Crystal & Case & Theory & Remark & Mixing enthalpy ΔH_mix with respect to Sc2Te3 and Sb2Te3 in the same 2D structure [meV per atom] \\
\hline
Sc3SbTe6 & sheet & PET-OMAD-S (machine-learned potential) & doubtful: the cell and its end members may not have kept one structure & -1.489 \\